DFT results

Crystal; Case; Method; Remark; log10 of the W(110)/Si3N4 uptake rate ratio at 150 °C; log10 of the W(110)/Si3N4 uptake rate ratio at 250 °C; log10 of the W(110)/Si3N4 uptake rate ratio at 350 °C
bare W(110) versus amorphous Si3N4 with 4.3 NH2 and 4.3 NH per nm²; "initial uptake of Mo(CO)6 after the inhibitor butyltrihydroxysilane (100 Pa; a full layer wherever it stays), precursor at 10 Pa"; transition-state theory on rev-vdW-DF2//r²SCAN+rVV10 (no better than guessing on published processes); "this method missed its lab check on sticking probabilities; first steps on ideal surfaces, not a film's selectivity; one patch of a glass that a learned potential made; the slab has a lower form; this approach missed its lab check on selectivity; uptake on Si3N4 is rough; uptake on W(110) may be too low"; -34.9; -28.7; -24.4